Task: estimate the PBEsol result for cubic IrRh$_{6}$Sc in Fm-3m (wavelength: 633, thickness: 10).
Answer: lowest plasma energy E$_{p}$ over electric-field directions 6.99 eV, power reflection coefficient at 633 nm 79 %, plasmonic figure of merit −ε′/ε″ at 633 nm 1.05, L* 90, a* -2 and CIELAB b* 8

Task: estimate the r²SCAN result for orthorhombic Pt$_{2}$Nb in Immm (wavelength: 633, thickness: 10).
Answer: lowest plasma energy E$_{p}$ over electric-field directions 3.82 eV, power reflection coefficient at 633 nm 57 %, plasmonic figure of merit −ε′/ε″ at 633 nm 0.00, L* 78, a* 2 and CIELAB b* -1

Q: What does PBEsol give for tetragonal Ga$_{2}$Au$_{2}$Sb in I4/mmm (wavelength: 633, thickness: 10)?
A: The lowest plasma energy E$_{p}$ over electric-field directions is 6.04 eV, the principal plasma energy ratio ħω_p,mid/ħω_p,max is 1, the power reflection coefficient at 633 nm is 71 %, the plasmonic figure of merit −ε′/ε″ at 633 nm is 0.78, the L* is 87 and the a* is 0.00.

Q: What does PBE give for Li5Hg2Bi5 in P4mm (wavelength: 633, thickness: 10)?
A: The lowest plasma energy E$_{p}$ over electric-field directions is 2.15 eV, the power reflection coefficient at 633 nm is 71 %, the plasmonic figure of merit −ε′/ε″ at 633 nm is 1.44, the L* is 88, the a* is -2 and the CIELAB b* is 4.

Q: What does PBEsol give for rhombohedral GaPt$_{2}$Sr in R-3m (wavelength: 800, thickness: 10)?
A: The lowest plasma energy E$_{p}$ over electric-field directions is 2.51 eV, the principal plasma energy ratio ħω_p,mid/ħω_p,max is 1, the power reflection coefficient at 800 nm is 66 %, the plasmonic figure of merit −ε′/ε″ at 800 nm is 0.71, the L* is 78 and the a* is 0.00.

Task: estimate the PBEsol result for tetragonal ZnSrSb$_{2}$ in P4/nmm (wavelength: 555, thickness: 10).
Answer: lowest plasma energy E$_{p}$ over electric-field directions 0.77 eV, principal plasma energy ratio ħω_p,mid/ħω_p,max 1, power reflection coefficient at 555 nm 42 %, plasmonic figure of merit −ε′/ε″ at 555 nm 0.00, L* 71 and a* -3

Task: estimate the r2SCAN+rVV10 result for Cu4Te3Se in Pmm2.
Answer: lowest plasma energy E$_{p}$ over electric-field directions 3.43 eV, fraction of incident solar radiation absorbed by a flat surface 40 %, plasmonic figure of merit −ε′/ε″ at 633 nm 1.81 and power reflection coefficient at 633 nm 74 %

Task: estimate the PBEsol result for cubic Ru$_{3}$ScC in Pm-3m (wavelength: 450, thickness: 10).
Answer: lowest plasma energy E$_{p}$ over electric-field directions 4.30 eV, power reflection coefficient at 450 nm 61 %, plasmonic figure of merit −ε′/ε″ at 450 nm 0.00, L* 76, a* 1 and CIELAB b* -8

Task: estimate the PBEsol result for orthorhombic AlScGe in Cmcm (wavelength: 250, thickness: 10).
Answer: lowest plasma energy E$_{p}$ over electric-field directions 3.38 eV, principal plasma energy ratio ħω_p,mid/ħω_p,max 0.88, power reflection coefficient at 250 nm 58 %, plasmonic figure of merit −ε′/ε″ at 250 nm 0.51, L* 79 and a* 1

Task: estimate the PBEsol result for tetragonal In$_{2}$CaTe in P4/mmm (wavelength: 633, thickness: 10).
Answer: lowest plasma energy E$_{p}$ over electric-field directions 0.28 eV, principal plasma energy ratio ħω_p,mid/ħω_p,max 1, power reflection coefficient at 633 nm 63 %, plasmonic figure of merit −ε′/ε″ at 633 nm 0.03, L* 82 and a* 2

Task: estimate the r²SCAN result for monoclinic Ni$_{4}$WP$_{16}$ in C2/c (wavelength: 633, thickness: 10).
Answer: lowest plasma energy E$_{p}$ over electric-field directions 1.35 eV, principal plasma energy ratio ħω_p,mid/ħω_p,max 0.96, power reflection coefficient at 633 nm 47 %, plasmonic figure of merit −ε′/ε″ at 633 nm 0.00, L* 75 and a* -1

Q: What does r²SCAN give for tetragonal Cu$_{2}$KS$_{2}$ in I4/mmm?
A: The lowest plasma energy E$_{p}$ over electric-field directions is 1.46 eV, the fraction of incident solar radiation absorbed by a flat surface is 70 % and the principal plasma energy ratio ħω_p,mid/ħω_p,max is 1.

Q: What does PBEsol give for rhombohedral TlCu$_{2}$Sr$_{2}$ in R-3m (wavelength: 555, thickness: 10)?
A: The lowest plasma energy E$_{p}$ over electric-field directions is 4.32 eV, the principal plasma energy ratio ħω_p,mid/ħω_p,max is 0.99, the power reflection coefficient at 555 nm is 64 %, the plasmonic figure of merit −ε′/ε″ at 555 nm is 1.07, the L* is 84 and the a* is 1.

Q: What does PBE give for L21 AlZrCu$_{2}$ (wavelength: 633, thickness: 10)?
A: The lowest plasma energy E$_{p}$ over electric-field directions is 5.24 eV, the energy of the lowest plasmon mode is 14.89 eV, the photon energy at which transitions between bands give an ε2 of 1 is 0.46 eV, the power reflection coefficient at 633 nm is 48 %, the plasmonic figure of merit −ε′/ε″ at 633 nm is 0.00 and the L* is 71.

Q: What does r2SCAN+rVV10 give for monoclinic HgI$_{4}$ in C2/c?
A: The lowest plasma energy E$_{p}$ over electric-field directions is 0.01 eV, the fraction of incident solar radiation absorbed by a flat surface is 56 %, the plasmonic figure of merit −ε′/ε″ at 633 nm is 0.00, the power reflection coefficient at 633 nm is 36 %, the visible light transmittance of a film 10 nm thick is 84 % and the polarised reflectance contrast ΔR at 633 nm is 73 points.

Task: estimate the r²SCAN result for tetragonal Bi$_{6}$SrTe in P4/mmm.
Answer: lowest plasma energy E$_{p}$ over electric-field directions 3.83 eV, fraction of incident solar radiation absorbed by a flat surface 11 %, plasmonic figure of merit −ε′/ε″ at 633 nm 3.17, power reflection coefficient at 633 nm 89 % and visible light transmittance of a film 10 nm thick 40 %

Task: estimate the r2SCAN+rVV10 result for Y3ScS2Cl4 in P3m1.
Answer: lowest plasma energy E$_{p}$ over electric-field directions 0.25 eV, fraction of incident solar radiation absorbed by a flat surface 45 %, plasmonic figure of merit −ε′/ε″ at 633 nm 0.00 and power reflection coefficient at 633 nm 42 %

Task: estimate the r²SCAN result for hexagonal Sn$_{2}$Hf in P6$_{2}$22 (wavelength: 633, thickness: 10).
Answer: lowest plasma energy E$_{p}$ over electric-field directions 4.40 eV, power reflection coefficient at 633 nm 59 %, plasmonic figure of merit −ε′/ε″ at 633 nm 0.01, L* 80, a* 1 and CIELAB b* 0.00

Task: estimate the PBE result for tetragonal Sn$_{3}$In$_{4}$Ca in P4/mmm (wavelength: 532, thickness: 10).
Answer: lowest plasma energy E$_{p}$ over electric-field directions 6.25 eV, power reflection coefficient at 532 nm 83 %, plasmonic figure of merit −ε′/ε″ at 532 nm 1.81, L* 93, a* 0.00 and CIELAB b* 1

Task: estimate the r2SCAN+rVV10 result for Ga7Al in Pm (wavelength: 633, thickness: 10).
Answer: lowest plasma energy E$_{p}$ over electric-field directions 2.29 eV, power reflection coefficient at 633 nm 64 %, plasmonic figure of merit −ε′/ε″ at 633 nm 0.00, L* 86, a* -2 and CIELAB b* -7

Q: What does PBE give for hexagonal AuBaLi in P-6m2 (wavelength: 530, thickness: 10)?
A: The lowest plasma energy E$_{p}$ over electric-field directions is 2.89 eV, the optical transmission window width above the lowest-energy plasmon is 0.27 eV, the power reflection coefficient at 530 nm is 72 %, the plasmonic figure of merit −ε′/ε″ at 530 nm is 1.55, the L* is 88 and the a* is 1.

Task: estimate the r²SCAN result for hexagonal PtThP in P-6m2.
Answer: lowest plasma energy E$_{p}$ over electric-field directions 2.57 eV, fraction of incident solar radiation absorbed by a flat surface 54 %, plasmonic figure of merit −ε′/ε″ at 633 nm 0.00, power reflection coefficient at 633 nm 53 %, visible light transmittance of a film 10 nm thick 28 % and polarised reflectance contrast ΔR at 633 nm 16 points

Task: estimate the r²SCAN result for orthorhombic AuPb$_{2}$CaO$_{6}$ in Cmmm.
Answer: lowest plasma energy E$_{p}$ over electric-field directions 1.21 eV, fraction of incident solar radiation absorbed by a flat surface 74 % and visible light transmittance of a film 200 nm thick 14 %

Task: estimate the PBEsol result for tetragonal Al$_{2}$Zn$_{2}$Ca in I4/mmm (wavelength: 633, thickness: 10).
Answer: lowest plasma energy E$_{p}$ over electric-field directions 6.01 eV, principal plasma energy ratio ħω_p,mid/ħω_p,max 1, power reflection coefficient at 633 nm 59 %, plasmonic figure of merit −ε′/ε″ at 633 nm 0.03, L* 83 and a* -5

Task: estimate the PBEsol result for tetragonal Ga$_{2}$Pd$_{2}$Ca in I4/mmm (wavelength: 633, thickness: 10).
Answer: lowest plasma energy E$_{p}$ over electric-field directions 4.36 eV, principal plasma energy ratio ħω_p,mid/ħω_p,max 1, power reflection coefficient at 633 nm 81 %, plasmonic figure of merit −ε′/ε″ at 633 nm 1.91, L* 88 and a* 2

Q: What does PBEsol give for LiMgIn in I4mm (wavelength: 800, thickness: 10)?
A: The lowest plasma energy E$_{p}$ over electric-field directions is 2.91 eV, the principal plasma energy ratio ħω_p,mid/ħω_p,max is 1, the power reflection coefficient at 800 nm is 72 %, the plasmonic figure of merit −ε′/ε″ at 800 nm is 0.39, the L* is 90 and the a* is -3.

Task: estimate the r2SCAN+rVV10 result for rhombohedral BaNa$_{4}$Te$_{2}$ in R3m.
Answer: lowest plasma energy E$_{p}$ over electric-field directions 0.04 eV, fraction of incident solar radiation absorbed by a flat surface 67 %, plasmonic figure of merit −ε′/ε″ at 1550 nm 1.74, power reflection coefficient at 1550 nm 70 %, visible light transmittance of a film 10 nm thick 84 % and polarised reflectance contrast ΔR at 1550 nm 60 points

Q: What does r²SCAN give for calcium lutetium carbide (CaLuC₄) in C2/m?
A: The lowest plasma energy E$_{p}$ over electric-field directions is 3.17 eV.

Q: What does r2SCAN+rVV10 give for hexagonal Ta$_{2}$Si$_{2}$N$_{5}$ in P-6m2?
A: The lowest plasma energy E$_{p}$ over electric-field directions is 0.30 eV, the fraction of incident solar radiation absorbed by a flat surface is 75 %, the plasmonic figure of merit −ε′/ε″ at 633 nm is 0.00 and the power reflection coefficient at 633 nm is 22 %.

Task: estimate the r2SCAN+rVV10 result for trigonal ScYSCl$_{2}$ in P3m1.
Answer: lowest plasma energy E$_{p}$ over electric-field directions 0.32 eV, fraction of incident solar radiation absorbed by a flat surface 45 %, plasmonic figure of merit −ε′/ε″ at 633 nm 0.00 and power reflection coefficient at 633 nm 41 %

Task: estimate the r²SCAN result for cubic Hg$_{2}$CaSr in Fm-3m.
Answer: lowest plasma energy E$_{p}$ over electric-field directions 5.70 eV, fraction of incident solar radiation absorbed by a flat surface 27 %, plasmonic figure of merit −ε′/ε″ at 555 nm 1.60, power reflection coefficient at 555 nm 74 %, visible light transmittance of a film 10 nm thick 50 % and polarised reflectance contrast ΔR at 555 nm 0 points

Q: What does PBEsol give for rhombohedral NiLiSb in R-3m (wavelength: 633, thickness: 10)?
A: The lowest plasma energy E$_{p}$ over electric-field directions is 4.16 eV, the power reflection coefficient at 633 nm is 57 %, the plasmonic figure of merit −ε′/ε″ at 633 nm is 0.60, the L* is 78, the a* is -2 and the CIELAB b* is 12.